First-principles data

Calculations on Na3AgCl3Br (space group Pm-3m) with PET-MAD-S 1.6 (machine-learned potential) yield an E_mix (ref. Na₄Cl₃Br and Ag₄Cl₃Br, both Pm-3m) of 3.268 meV per atom, a ν_VRH of 0.304, a speed of sound (longitudinal, polycrystalline) of 3.940 km s⁻¹, a speed of sound (shear waves, polycrystal) of 2.089 km s⁻¹ and a Debye temperature (elastic) of 244.8 K.